First-principles data

Tl2HgCdInTa3O14 (P-1)
functional: r2SCAN+rVV10
net moment: 0.00 μB/atom